DFT results

| formula | case | method | In(central)–O(leaving) Wiberg index | IAO atomic charge at the In centre [e] | IAO atomic charge on the departing O atom [e] |
|---|---|---|---|---|---|
| initial intermediate in aqueous-phase In–O bond breaking by HF₂⁻ in the InF₂(H₂O)–OIn(OH)₂(H₂O) cluster model of In₂O₃ | 3 further explicit waters, etchant at 1 mol/L, a path on which the metal first binds the new group; at this point: with the bond whole and a new group other than water on the metal | ωB97M-V/SMD//B3LYP-D4 | 0.35 | 1.62 | -0.91 |